Task: estimate the HSEsol result for RbLi₃TiS₄ (space group #160).
Answer: net moment 0.0 μB per atom

Q: What does r²SCAN give for CaYH₄ (101) (space group #123)?
A: The work function is 2.9 eV.

Task: estimate the r2SCAN+U result for CaMo2O4 (space group Fd-3m).
Answer: net moment 0.0 μB per atom

Q: What does r2SCAN+rVV10 give for InSn₂Bi (100) (space group #59)?
A: The surface energy is 0.6 J/m².

Task: estimate the r²SCAN result for ZnPtO₂ (space group #31).
Answer: density 9.92 g/cm³, energy above competing phases 51 meV/atom and cohesive energy 4.24 eV/atom

Task: estimate the r²SCAN result for La₄SbO₄I (100) (space group #12).
Answer: surface energy 0.6 J/m²

Q: What does r2SCAN+U give for RbVF3 (space group Pm-3m)?
A: The net moment is 0.0 μB per atom.

Task: estimate the r²SCAN result for Fe₅Co₂ (101̄0) (space group #166).
Answer: surface energy 2.9 J/m²